DFT results

| formula | symmetry | system | method | remark | zirconium-91 principal hyperfine coupling (smallest in magnitude) [MHz] | ⁹¹Zr hyperfine interaction tensor eigenvalue of second-largest magnitude [MHz] | zirconium-91 principal hyperfine coupling (largest in magnitude) [MHz] |
|---|---|---|---|---|---|---|---|
| m-zirconium dioxide | - | N–F complex (N<sub>O</sub>–F<sub>i</sub>), charge -1, spin 1/2, on the O site with 3 Zr at a mean 2.09 Å, about C1 symmetry, nucleus: Zr with 7 O at 2.05 to 2.29 Å, 4.4 Å from the atom with the most spin | hybrid DFT (HSE06) | this charge is never the stable one; the isotropic part is numerically unsure by about 3 MHz; the isotropic part lacks core polarization | -3.92 | -4.02 | -7.58 |
| ordered Hf<sub>0.5</sub>Zr<sub>0.5</sub>O<sub>2</sub> | Pc | Sr–W complex (Sr<sub>Hf</sub>–W<sub>Hf</sub>), polar orthorhombic phase, Hf and Zr in alternate (001) planes, charge -2, spin 1, about C1 symmetry, nucleus: Zr with 7 O at 2.04 to 2.25 Å, 3.43 Å from the atom with the most spin | hybrid DFT (HSE06) | hardly checked against measurements for such a metal; the isotropic part is numerically unsure by about 3 MHz; the isotropic part lacks core polarization | -5.33 | -5.91 | -6.47 |